DFT results

| crystal | symmetry | case | method | remark | result |
|---|---|---|---|---|---|
| fcc Au(100) on a triclinic In4Sn3O12(001) substrate | - | - | r2SCAN+rVV10 | this method failed a lab check: work of separation | interface separation energy 1.12 J/m2 |
| tetragonal Cu2GaAlS4 | I-42m | partner: Ag(001) | r2SCAN+rVV10 | - | adhesion energy per unit area on Ag(001) calculated with r2SCAN+rVV10 0.85 J/m2; adhesion-to-cohesion ratio for contact with silver (001) at the r²SCAN-rVV10 level 0.33; r2SCAN+rVV10 interfacial energy with Ag(001) 1.07 J/m2 |